First-principles data

When CrNaRbO3 [Cmcm] is calculated with PBE+U, the energy of formation is -1.97 eV per atom.
We ran PBEsol on TaBiBa2O6 [R-3] and found that its energy of formation is -2.66 eV per atom.
We ran r2SCAN+D3(BJ) on Mo4Se3Te5 [Pm] and found that its energy of formation is -0.39 eV per atom.
We ran r2SCAN on LaLuAl2O6 [I-42m] (+3% biaxial strain in the (001) plane, other dimensions held) and found that its calculated smallest direct gap is 4.473 eV.
We ran r2SCAN on CoPtSi2 [P4mm] and found that its calculated band gap is 0.00 eV.
We ran PBEsol on TiTaN [P4/nmm] (under biaxial strain of -0.5% in the (100) plane) and found that its density of states within about 0.2 eV of the Fermi level is 0.985 states/eV per atom.
When α-Ga4GeO8 [C2/m] (under biaxial strain of +1% in the (010) plane) is calculated with PBE+D3, the mean electron mass is 0.25 electron masses.
We ran r2SCAN on Nb3Ta3C2As4 [P-3m1] and found that its lattice constant a is 3.307 Å, its lattice constant c is 19.71 Å, its density is 10.19 g/cm³ and its mean distance to the nearest neighbour is 2.455 Å.
We ran SevenNet-0 (machine-learned potential) on SnSiO4 [P21] and found that its bulk modulus is 20 GPa.
We ran SevenNet-l3i5 (machine-learned potential) on In2ScYN4 [I4/mmm] (sheared by +4.5% between the [001] and [100] axes) and found that its energy relative to the unstrained cell is 7.252 meV/atom and its shear stress is 3.936 GPa.
We ran PBE on AlGaIn2Sb4 [P-42m] and found that its bulk modulus is 42 GPa.
When Mg3SeTe2 [Imm2] is calculated with LDA, the calculated band gap is 1.93 eV.
When GeHf2O6 [C222] (-2% biaxial strain in the (100) plane) is calculated with PBE, the volume is 22.3 Å³ per atom.
We ran PBEsol on Al3InO6 [R32] (under biaxial strain of -1% in the (0001) plane) and found that its strain normal to the (0001) plane is 0.631 %.
We ran GFN1-xTB (tight binding) on GeSi5N8 [I-4] (under biaxial strain of -2% in the (110) plane) (remark: doubtful) and found that its hole mass (harmonic mean over directions) is 2.466 m_e.
We ran LDA on Al2Mo [Fm-3m] (remark: doubtful) and found that its largest spin moment on one atom is 0.274 μB.
We ran HSE06 on SbGaN2 [P3m1] and found that its calculated smallest direct gap is 1.169 eV.
When SnSi2 [I4/mmm] is calculated with MACE-MPA-0 (machine-learned potential), the volume is 19.8 Å³ per atom.
We ran RPBE on Li9Ge4 [P63/mmc] (remark: doubtful: it includes the strain energy of another functional's geometry) and found that its energy of formation is -0.33 eV per atom.
When B27 TiSi (+2% uniaxial deformation along [001]) is calculated with PBE, the density of states within about 0.2 eV of the Fermi level is 0.331 states/eV per atom.
When MgFe2O4 [Fd-3m] is calculated with PBE+U, the lattice constant a is 8.537 Å. As measured, it has a = 8.36 Å (cubic).
When MgHg4SeTe4 [I-4] (+1.5% uniaxial deformation along [110]) is calculated with LDA, the volume is 32.6 Å³ per atom.
When hexagonal WC [P-6m2] is calculated with BLYP, the lowest optical phonon at the zone centre (negative if imaginary) is 508.9 cm⁻¹.
When Al5P4As [I-4m2] is calculated with PBE, the volume is 21.4 Å³ per atom.